DFT results

At the r2SCAN+rVV10 level, Sr2CaP2 (Ibam) shows a G-modulus of 21.4 GPa, a Young's modulus E of 54.9 GPa, a Poisson's ratio of 0.28, a crystal density of 3.09 g/cm3, a modulus of hydrostatic compression of 41.0 GPa and an A$_{U}$ of 0.15.
According to DFT (r2SCAN), Ca$_{2}$NCl (R-3m, rhombohedral) has a G-modulus of 43.5 GPa, a Young's modulus E of 107 GPa, a Poisson's ratio of 0.23, a crystal density of 2.84 g/cm3, a modulus of hydrostatic compression of 64.7 GPa and an A$_{U}$ of 0.17.
According to DFT (r2SCAN), Zn$_{4}$InAs$_{3}$ (R-3m, rhombohedral) has a G-modulus of 22.8 GPa, a Young's modulus E of 58.2 GPa, a Poisson's ratio of 0.28, a crystal density of 5.87 g/cm3, a modulus of hydrostatic compression of 40.6 GPa and an A$_{U}$ of 1.3.
At the DFT (r2SCAN) level, HfMoZn4 (F-43m) shows a G-modulus of 93.3 GPa, a Young's modulus E of 232 GPa, a Poisson's ratio of 0.25, a crystal density of 10.1 g/cm3, a modulus of hydrostatic compression of 153 GPa and an A$_{U}$ of 0.00.